r²SCAN predicts that Sc6IrSn2 (P-62m) has a log moment slope with log volume of -1.50 and a hydrostatic bulk modulus of 79.5 GPa.

r²SCAN+U gives tetragonal Rb₂CuCl₄·2H₂O (P4₂/mnm, no. 136) a quadrupole coupling size (Cu) of 83.0 MHz, a highest NQR line (Cu) of 41.8 MHz, a field gradient Vzz (O) of -16.0 ×10²¹ V/m², a field gradient's asymmetry (O) of 0.43, a quadrupole coupling size (O) of 9.91 MHz and a highest NQR line (O) of 2.88 MHz.

r²SCAN predicts that BaSr3Mg2 (P4mm) has a field gradient Vzz (Ba) of -3.00 ×10²¹ V/m², a field gradient's asymmetry (Ba) of 0.00, a quadrupole coupling size (Ba) of 17.1 MHz and a highest NQR line (Ba) of 8.57 MHz.

r²SCAN predicts that CsKCeF6 (P-31c) has a field gradient Vzz (Cs) of 2.10 ×10²¹ V/m², a field gradient's asymmetry (Cs) of 0.00, a quadrupole coupling size (Cs) of 0.174 MHz, a highest NQR line (Cs) of 0.037 MHz, a field gradient Vzz (K) of 1.66 ×10²¹ V/m² and a field gradient's asymmetry (K) of 0.00.

r²SCAN predicts that La2NiSi2 (C2/m) has a formation energy of -0.8 eV/atom.

r²SCAN predicts that orthorhombic Ti₃Cu₄Ge₄ (Immm, no. 71) has an electrons per atom (filled shells, Ti 3d) of 3.0, a band centre from the Fermi level (filled shells, Ti 3d) of -1.89 eV, an electrons per atom (filled shells, Cu 3d) of 9.7, a band centre from the Fermi level (filled shells, Cu 3d) of -4.08 eV, an electrons per atom (filled shells, Ge 4s) of 1.4 and a band centre from the Fermi level (filled shells, Ge 4s) of -9.77 eV.

r²SCAN gives monoclinic Cs₃GaO₃ (C2/m, no. 12) a field gradient Vzz (Ga) of 8.51 ×10²¹ V/m², a field gradient's asymmetry (Ga) of 0.19, a quadrupole coupling size (Ga) of 35.2 MHz and a highest NQR line (Ga) of 17.7 MHz.

r²SCAN+rVV10 gives monoclinic Tl₂US₃ (P2₁/m, no. 11) an electrons per atom (filled shells, S 3p) of 4.5 and a band centre from the valence band top (filled shells, S 3p) of -2.89 eV.

r²SCAN+rVV10 gives orthorhombic Rb₈Bi₂Se (Immm, no. 71) an electron effective mass of 0.16 m_e.

r²SCAN+rVV10 predicts that monoclinic Y₄Sb₂AsTe (P2/m, no. 10) has an elastic constant (C46) of 21.2 GPa.

r²SCAN+U gives Sr2VF6 (P21/c) an other spins edge below the valence band top of 5.01 eV and an other spins edge above the conduction band bottom of 0.20 eV.

r²SCAN predicts that Mo3Al8 (C2/m) has an elastic constant (C46) of -20.1 GPa.

r²SCAN+rVV10 shifted to the HSE06 gap gives InBr2Cl (C2) a refractive index at long wavelengths of 1.94, an electronic permittivity of 3.77, a refractive index at 589 nm of 1.99, a birefringence at long wavelengths of 0.033, a birefringence at 589 nm of 0.037 and a Abbe number of 24.

r²SCAN gives hexagonal Zr₃Rh₂IrAl₃ (P6̄2m, no. 189) an interband ε2 (3 eV) of 17 and an interband ε2 (5 eV) of 9.3.

r²SCAN+rVV10 predicts that monoclinic CsNbCl₆ (cesium hexachloroniobate(V)) (C2/c, no. 15) has a mean Bader basin volume (Cs) of 35.6 Å³, a mean Bader basin volume (Nb) of 10.7 Å³ and a mean Bader basin volume (Cl) of 29.7 Å³.

r²SCAN predicts that tetragonal BaCrCoP₂ (I4̄m2, no. 119) has a magnetisation of 0.13 T and a spin polarisation at Fermi level of 46 %.

r²SCAN predicts that Zr2Fe3Ru (P63/mmc) has a mean Bader basin volume (Zr) of 14.3 Å³, a mean Bader basin volume (Fe) of 14.5 Å³ and a mean Bader basin volume (Ru) of 20.2 Å³.

r²SCAN predicts that monoclinic TlAgIrF₆ (C2, no. 5) has an energy above hull of 24 meV/atom, a cohesive energy of 3.60 eV/atom, a density of 6.14 g/cm³ and a formation energy with spin-orbit coupling of -1.668 eV/atom.

r²SCAN+U predicts that tetragonal AlVAsO₆ (P4₂nm, no. 102) has a distance to the next valence band of its spin of 0.05 eV.

r²SCAN+U predicts that monoclinic Cs₃UBr₂Cl₆ (C2/m, no. 12) has a formation energy of -2.0 eV/atom.

r²SCAN predicts that Zr10CrSb5 (I422) has a states at the Fermi level per eV per atom of its element (Zr 4d) of 0.87, a states at the Fermi level per eV per atom of its element (Cr 3d) of 0.74, a states at the Fermi level per eV per atom of its element (Sb 5s) of 0.012 and a states at the Fermi level per eV per atom of its element (Sb 5p) of 0.096.

r²SCAN predicts that tetragonal Y₂MgGe₂ (P4/mbm, no. 127) has an absorption of a small sphere in water (400 to 700 nm) of 11 μm²/μm³ and an absorption of a small sphere in water (700 to 1350 nm) of 5.0 μm²/μm³.

r²SCAN predicts that hexagonal Ca₃RhGa₃Ge₂ (P6̄2m, no. 189) has a reflectance (450 nm) of 49 %, a reflectance (550 nm) of 54 %, a reflectance (633 nm) of 49 % and a reflectance (650 nm) of 48 %.

r²SCAN gives Ba3Pd4Zn2In2 (P-3m1) an electrons per atom (filled shells, In 5s) of 1.4, a band centre from the Fermi level (filled shells, In 5s) of -5.27 eV, an electrons per atom (filled shells, In 5p) of 1.9 and a band centre from the Fermi level (filled shells, In 5p) of -2.70 eV.

r²SCAN+U gives trigonal AgCoRuF₆ (P3̄1c, no. 163) a field gradient Vzz (Ru) of 17.9 ×10²¹ V/m², a field gradient's asymmetry (Ru) of 0.00, a quadrupole coupling size (Ru) of 199 MHz, a highest NQR line (Ru) of 59.7 MHz, a field gradient Vzz (F) of -9.83 ×10²¹ V/m² and a field gradient's asymmetry (F) of 1.

r²SCAN+U predicts that monoclinic Cr₅O₈ (C2/m, no. 12) has a states at the Fermi level per eV per atom of its element (Cr 3d) of 0.52 and a states at the Fermi level per eV per atom of its element (O 2p) of 0.33.

r²SCAN gives orthorhombic YNi₂Tl (Pmma, no. 51) a resistivity times mean free path along worst axis of 17.4 ×10⁻¹⁶ Ω m².

r²SCAN+rVV10 gives monoclinic Cs₂Sn₃Sb₂S₁₀ (P2₁/c, no. 14) an electrons per atom (filled shells, Cs 5p) of 6.0, a band centre from the valence band top (filled shells, Cs 5p) of -7.14 eV, an electrons per atom (filled shells, Sn 5s) of 1.2, a band centre from the valence band top (filled shells, Sn 5s) of -7.75 eV, an electrons per atom (filled shells, Sn 5p) of 2.0 and an electrons per atom (filled shells, Sb 5s) of 1.8.

r²SCAN gives hexagonal YbMgGa₄ (P6̄m2, no. 187) an electrons per atom (filled shells, Yb 5d) of 2.2, a band centre from the Fermi level (filled shells, Yb 5d) of -3.98 eV, an electrons per atom (filled shells, Yb 4f) of 13.7, a band centre from the Fermi level (filled shells, Yb 4f) of -0.51 eV, an electrons per atom (filled shells, Ga 4s) of 1.0 and a band centre from the Fermi level (filled shells, Ga 4s) of -7.12 eV.

r²SCAN+rVV10 predicts that rhombohedral Sr₂NiPt (R3m, no. 160) has a states at the Fermi level of 0.37 per eV per atom.

r²SCAN+rVV10 gives CaPb2CdTe4 (P2/m) a states at Fermi level with spin-orbit coupling of 0.01 per eV per atom.

r²SCAN+U+rVV10 gives KCaMoCl6 (P-31c) a magnetic moment of 0.3 μB/atom.